Computed values

Au adatom defect in free-standing monolayer MoSi2N4; r2SCAN+rVV10 + spin-orbit coupling (remark: such values missed their lab check); charge-state transition level (+/0) referenced to the VBM -0.19 eV; donor ionization energy (+/0) 2.09 eV; (+1/0) charge transition level relative to the vacuum level -5.66 eV; acceptor ionization energy (0/-) 1.07 eV; charge-state transition level (0/-) under the CBM 0.83 eV; (0/-1) charge transition level relative to the vacuum level -4.40 eV
hexagonal Ru (P63/mmc, no. 194), decohesion at a (0001) layer of copper atoms substituting for ruthenium, Cu at the cleaved surface after relaxation, Cu areal density 5.26 nm⁻², i.e. 1 per 3 in-plane primitive cells, uncharged cell, interlayer spacing 2.13 Å at the cut; r²SCAN; vacuum work function (of the face with Cu) 4.88 eV
wurtzite AlN (P63mc), Mo on Al's site, charge +1, spin 1, about C3v symmetry, nucleus: Al with 4 N at 1.89 to 1.91 Å, 3.22 Å from the atom with the most spin, mean of 3 alike; HSE06; ²⁷Al nuclear quadrupole coupling constant (NQCC) 1.92 MHz; asymmetry parameter η 0.73; net spin within the atom's Voronoi cell 0.010 electrons; net s-electron spin within the atom's projector augmented-wave sphere 0.002 electrons; PAW-sphere p spin population of the atom 0.004 electrons; d-projected spin magnetization within the atom's PAW sphere 0.001 electrons
bixbyite Sc2O3, N–Zr defect pair (N_O–Zr_Sc), charge 0, on the Sc site with 6 O at 2.08 to 2.16 Å, atom: N with 1 Zr at 2.02 Å and 3 Sc at 2.08 to 2.16 Å, part of the defect; r²SCAN; N Bader charge q (ground state) -1.71 e
a Si dangling bond (backed by three O) near the interface of SiO2 on Si0.75Ge0.25(001) strained to Si, 3.6 Å into the amorphous SiO2 from interface 2, total charge 0, reaction: Si• + NH3 → Si-NH2 + H; HISS (remark: one path at one site in one model; the bonds that change differ from those named; more than one step, with one saddle converged; the products have a lower arrangement; not checked against measurements); reverse activation energy 0.37 eV
4H-SiC (P63mc), C on Si's site next to C on Si's site, 4H polytype, charge +2, on the Si site with 4 C at 1.88 to 1.89 Å, atom: C with 4 C at 1.49 to 1.85 Å, part of the defect; PBEsol ΔSCF on r2SCAN geometries (remark: such values missed their lab check); C 1s XPS chemical shift vs. the mean of all carbon sites in the defect-free crystal 4.13 eV
single F-for-O substitution in an amorphous oxide with cation composition In:Ga:Zn = 1:3:6, O site originally coordinated by two Zn (1.92, 1.97 Å), one Ga (2.03 Å) and one In (2.23 Å); DD-PBE0 (remark: a learned potential made the glass; not checked against measurements; one site in one model; one of its charges may have a lower form; the ion has left its site, so it's more like an interstitial near a neutral vacancy; a lower form of another sort isn't counted); charge-state transition level (+/-) under the CBM 0.02 eV
cubic W (Im-3m, no. 229), adsorbed C* on the (110) facet, on unreconstructed stepped (5 4 -1) with 11.6 Å terraces and step edges parallel to [1-11], one C every 8.2 Å along the step direction; PBEsol (remark: the same calculation in r2SCAN+rVV10 missed its lab check); terrace-to-step segregation energy (lowest-energy site on each, positive for enrichment at steps) -0.15 eV; step energy change Δβ per unit length (C moved from terrace to step) 19 meV/Å; base-10 logarithm of the occupation of the most favourable step site relative to the most favourable terrace site (dilute Boltzmann approximation, 25 °C) -2.6; base-10 logarithm of the occupation of the most favourable step site relative to the most favourable terrace site (dilute Boltzmann approximation, 200 °C) -1.6; base-10 logarithm of the occupation of the most favourable step site relative to the most favourable terrace site (dilute Boltzmann approximation, 400 °C) -1.1
alpha-Al2O3, Ca–Zr defect pair (Ca_Al–Zr_Al), charge +1, spin 1/2, about C1 symmetry, nucleus: Al with 6 O at 1.80 to 2.01 Å, 1.97 Å from the atom with the most spin; r2SCAN on HSE06 geometries; ²⁷Al nuclear quadrupole coupling constant (NQCC) 4.65 MHz; net spin within the atom's Voronoi cell -0.007 electrons
gaseous ScCl2(OSiMe3)⁻, doublet, anion of: dichloro(trimethylsiloxo)scandium; ωB97X-D3(BJ); Sc–Cl interatomic distance (central atom to ligand) 2.410 angstrom; Sc-O internuclear distance 1.951 angstrom; angle subtended at Sc by two Cl atoms 123 degrees; Cl-Sc-O bond angle (min.) 118 degrees; max. bond angle Cl-Sc-O 119 degrees
NbOI2-type NbOBr2 monolayer, +2% strain along the halide-bridged axis only, chain axis clamped, geometry relaxed from a polar starting point; r2SCAN+rVV10 (remark: not checked against measurements); shortest Nb–O interatomic distance for Nb with 6 neighbours 1.82 angstrom; longest Nb-O distance for 6-coordinate Nb 2.05 angstrom; shortest Nb–Br interatomic distance for Nb with 6 neighbours 2.59 angstrom; longest Nb-Br distance for 6-coordinate Nb 2.70 angstrom
(101) surface of α-cristobalite SiO2 with 4.9 Q³ silanols/nm², band of the O-H stretch of weakly hydrogen-bonded OH bonded to Si (the higher in wavenumber of 2 such; 2 modes per cell) at the reacting site before the step O-H* + Mo(NtBu)2(NMe2)2 → O-Mo(NtBu)2(NMe2)* + HNMe2, 1.6 nm² supercell; r2SCAN+rVV10; mean length of the bonds involved in the stretch 0.964 angstrom; Cartesian interatomic force constant along the bond 48.9 eV/Å²; H-bond contact distance between H and O 2.55 angstrom
Si(001)–Si4O5N2 interface, Si atom (bonded to 4 Si at 2.36 to 2.39 Å; 2.7 Å from the defect's centre; 4.8 Å into the Si from the interface) at interstitial H (charge -1; 7.4 Å into the Si from the interface) in a stack; HSE06 ΔSCF (remark: atoms' shifts narrowly missed their lab check; one small model of the interface; the frozen core made Si's shifts 12% too large in test molecules); Si 2p core-level shift relative to the mean binding energy inside defect-free Si -0.48 eV
breaking of the Al-O bond in a cluster model of Al2O3, Al(OH)2(H2O)-OAl(OH)2(H2O), on reaction with HBr in the aqueous phase, 1 M pre-complexed etchant, +3 explicit H2O, direct reaction, no adduct formed; r2SCAN-D4/SMD//B3LYP-D4 (remark: this method missed its lab check; the change with temperature is unreliable; the metal has fewer neighbors than in many solids, so may react far more easily than its film; the metal may hold too few waters; ωB97M-V's barriers on metals are below measured ones; forms with a further bridge, which can be much lower, were left out); log10 of the Eyring rate constant per bond (s⁻¹) at 80 °C and 1 M preassociated etchant 3.6
2H-WS2 (P63/mmc, no. 194), vacancy–vacancy defect pair (V_S–V_W), 2H polytype, at the measured lattice, charge -2, atom: S with 2 W at 2.34 to 2.38 Å, 2.4 Å from the defect; r2SCAN ΔSCF (remark: such values missed their lab check, which had only other elements; the ground state's spin is unsure); EB(S 2p) − EB(S 2p, perfect crystal) -2.08 eV; initial-state term of ΔEB(S 2p) (defective minus perfect crystal) -1.85 eV; screening contribution to the S 2p binding-energy shift with respect to the pristine crystal -0.23 eV
gaseous CoH(chd), name: (1,3-cyclohexadiene)hydridocobalt; G0W0@ωB97X-D3(BJ)//ωB97X-D3(BJ) (remark: not checked against measurements); binding energy of occupied level 25, counted from the highest, with levels of like energy grouped 16.7 eV; binding energy of occupied level 26, counted from the highest, with levels of like energy grouped 17.5 eV; binding energy of occupied level 27, counted from the highest, with levels of like energy grouped 19.9 eV; binding energy of occupied level 28, counted from the highest, with levels of like energy grouped 20.6 eV; binding energy of occupied level 29, counted from the highest, with levels of like energy grouped 24.0 eV; binding energy of occupied level 30, counted from the highest, with levels of like energy grouped 26.7 eV
bixbyite In2O3, Mo–Si defect pair (Mo_In–Si_In), charge +2, spin 1, on the In site with 6 O at a mean 2.19 Å and the In site with 6 O at a mean 2.19 Å, about C1 symmetry, nucleus: O with 1 Mo at 1.92 Å and 2 In at 2.14 to 2.17 Å, 1.92 Å from the atom with the most spin; HSE06; ¹⁷O HFC principal value Aii (lowest in magnitude) 3.19 MHz; intermediate-magnitude principal value of the ¹⁷O hyperfine tensor 6.90 MHz; principal component of A(¹⁷O) with the largest absolute value -9.98 MHz; core contribution to the ¹⁷O Fermi contact term 2.18 MHz
2H-MoS2 (P63/mmc), C on S's site next to N on S's site, 2H polytype, at the measured lattice, charge -1, C3v symmetry, local vibrational mode: the 3rd highest of 4, 2-fold degenerate; r²SCAN; kinetic energy distribution (KED) fraction for the N atom in the defect 0.91; maximum kinetic energy distribution (KED) fraction among the 3 molybdenum atoms 2.02 Å from the defect's carbon 0.02; kinetic energy fraction of the mode localized on the 2nd largest contributor of the 3 Mo neighbors at 2.02 Å from the defect C 0.02; fraction of the mode's kinetic energy on a Mo atom 2.02 Å from the defect's C atom (3rd largest fraction among 3 such atoms) 0.02
Be-substituted InSb (F-43m, 3.12% Be occupancy on the In site, 4.5×10²⁰ cm⁻³), periodically repeated neutral impurity, at the pure host's r2SCAN+rVV10 lattice constants, SOC not included; LAK on r2SCAN geometries (remark: not checked against measurements); EF depth below EV (undoped host in the RBA, same hole density p) 0.198 eV; D(EF) for rigid bands of the pure host at matched hole density 3.6e+21 per eV per cm³
α-In2Se3-type monolayer of AlGaTe3 (Te-Al-Te-Ga-Te from the bottom), relaxed from polar initial positions, fourfold metal on the lower side, sixfold on the upper; HSE06 on r2SCAN+rVV10 geometries (remark: not checked against measurements; the polar form is unstable; another form is lower than the polar one); vertical electric polarisation P_2D (upwards taken as positive) -8.75 pC/m; electrostatic potential step ΔV (upper minus lower vacuum) -0.988 V
Ga2O3 in the amorphous phase, O atom (bonded to 3 Ga; 2.58 Å from the defect) at an O vacancy (charge 0; the missing O was bonded to 3 Ga; nearest metals Ga at 1.4 Å, Ga at 1.7 Å, Ga at 2.3 Å, Ga at 3.0 Å and Ga at 3.6 Å); LAK on r2SCAN geometries (remark: such values missed their lab check; a learned potential made the glass); C_Q(¹⁷O) 5.53 MHz
orthorhombic TiSi2 (Cmcm, no. 63), freestanding [100]-oriented nanowire, 1.36 nm in diameter,, 36 atoms per unit cell, composition Ti12Si24, T = 300 K, transport along the wire axis; PBEsol on rescaled r2SCAN geometries (remark: not checked against measurements; functionals differ widely on its moments; its moments gain little, and may vanish with more k-points); ballistic quantum conductance at ΔEF = -0.2 eV 7.91 G₀; ballistic quantum conductance at ΔEF = -0.1 eV 9.16 G₀; ballistic quantum conductance at ΔEF = +0.1 eV 6.68 G₀; ballistic quantum conductance at ΔEF = +0.2 eV 6.75 G₀
reaction AlH3(N(CH3)3)* → AlH2(N(CH3)3)* + H* on Al-terminated RuAl(100) precovered with 1.9 dmbd per nm², 1.61 nm² cell, dmbd: 2,3-dimethylbutadiene; harmonic transition-state theory on RPBE//rev-vdW-DF2 (remark: may be too fast, as any rise to the separated fragments isn't counted); decadic logarithm of the forward rate coefficient in s⁻¹ at 200 °C 1.6; decadic logarithm of the forward rate coefficient in s⁻¹ at 300 °C 3.7; decadic logarithm of the forward rate coefficient in s⁻¹ at 400 °C 5.1; log10 of the reactive uptake coefficient at 300 °C, excluding site blocking by the layer -7.0
rock salt AlN with P on 8.33% of the anion sites, no applied stress or strain, modeled with an Al48P4N44 cell; r2SCAN+rVV10 (remark: this method missed its lab check); relative energy with respect to the wurtzite phase 445.7 meV per formula unit